DFT results

r²SCAN run on UIrSi (space group Pnma) finished: states at Fermi level = 0.691 per eV per atom
GGA-PBE run on La3V4O12 (space group Pmmm), no spin finished: states at Fermi level = 0.429 per eV per atom
r²SCAN run on ScCo3B2 (space group P6/mmm), nonmagnetic calculation finished: states at Fermi level = 0.518 per eV per atom
r²SCAN run on Be3B11C2 (space group Cm) finished: states at Fermi level = 0.149 per eV per atom
r²SCAN run on Sr3Ca3Cd2 (space group P4/mmm) finished: states at Fermi level = 0.95 per eV per atom
r²SCAN run on YPtGe (space group Imm2) finished: states at Fermi level = 0.611 per eV per atom
r²SCAN run on Mn5P2Te2 (space group P-3m1) finished: states at Fermi level = 0.03 per eV per atom
r2SCAN+rVV10 run on Cu3Mn2O4F2 (space group C2/m) finished: states at Fermi level = 0.187 per eV per atom
r²SCAN run on Na11Pt2Au7 (space group Cm) finished: states at Fermi level = 0.25 per eV per atom
r²SCAN run on Rb2Fe3Si2O9 (space group P-3m1) finished: states at Fermi level = 0.77 per eV per atom
r2SCAN+U run on K2Fe2Cr3O9 (space group P-3m1) finished: states at Fermi level = 0.127 per eV per atom
r²SCAN run on IrCd2 (space group P4/mmm) finished: states at Fermi level = 0.36 per eV per atom
r²SCAN run on UPtGe (space group Imm2) finished: states at Fermi level = 0.46 per eV per atom
r²SCAN run on Hf3Pd2CuAl3 (space group P-62m) finished: states at Fermi level = 0.401 per eV per atom
r²SCAN run on MgPtSi (space group Pnma) finished: states at Fermi level = 0.268 per eV per atom
r²SCAN run on MnSbO4 (space group I41md) finished: states at Fermi level = 0.123 per eV per atom
r2SCAN+U run on CrGeO4 (space group I41md) finished: states at Fermi level = 0.039 per eV per atom
r²SCAN run on MnCo4P (space group P4/nmm) finished: states at Fermi level = 0.521 per eV per atom
r²SCAN run on MnFe3CoB5 (space group P21/m) finished: states at Fermi level = 0.408 per eV per atom
GGA-PBE run on Ta2WCo2B4 (space group C2/m) finished: states at Fermi level = 0.53 per eV per atom
r2SCAN+rVV10 run on Sn3Ge2Sb2Te8 (space group P-3m1) finished: states at Fermi level = 0.014 per eV per atom
r2SCAN+U run on CrO2 (space group R-3m) finished: states at Fermi level = 0.558 per eV per atom
r2SCAN+rVV10 run on NiCoO3 (space group R-3) finished: states at Fermi level = 0.362 per eV per atom
r²SCAN run on ThIn (space group Cmcm) finished: states at Fermi level = 0.836 per eV per atom